formula, space group, case, method, remark, result
wurtzite aluminum nitride, -, "Ge-S pair (Ge_Al–S_N), charge -1, spin 1/2, about Cs symmetry, nucleus: Al with 4 N at 1.86 to 1.91 Å, 3.18 Å from the atom with the most spin, mean of 2 alike", hybrid DFT (HSE06), -, e²qQ/h of ²⁷Al -3.35 MHz; EFG asymmetry parameter η 0.42; atomic spin population (Voronoi partitioning) 0.006 electrons; s-projected spin magnetization within the atom's PAW sphere 0.001 electrons; net p-electron spin within the atom's projector augmented-wave sphere 0.001 electrons; N_d↑ − N_d↓ in the atom's PAW sphere 0.001 electrons
α-alumina, -, "Hf-vacancy pair (Hf_Al–V_Al), charge -3, spin 1/2, about C1 symmetry, nucleus: Al with 6 O at 1.81 to 2.00 Å, 3.42 Å from the atom with the most spin", PBEsol on HSE06 geometries, "the sign means little, as η is near 1", e²qQ/h of ²⁷Al 3.19 MHz
h-boron nitride, -, "Al-N pair (Al_B–N_B), at the measured lattice, charge -1, spin 1/2, about C1 symmetry, nucleus: Al with 3 N at 1.80 Å, part of the defect, 2.41 Å from the atom with the most spin", DD-PBE0 on HSE06 geometries, "this charge is never the stable one; a lower, rearranged state exists", e²qQ/h of ²⁷Al 6.77 MHz; atomic spin population (Voronoi partitioning) 0.251 electrons
α-quartz germanium dioxide, "P3_121, no. 152", "Al-P pair (Al_Ge–P_Ge), charge +1, spin 1/2, about C1 symmetry, nucleus: Al with 4 O at 1.69 to 1.85 Å, part of the defect, 1.85 Å from the atom with the most spin", r2SCAN on HSE06 geometries, "HSE06, which gave the structure, may spread the hole too far; the sign means little, as η is near 1", e²qQ/h of ²⁷Al -12.0 MHz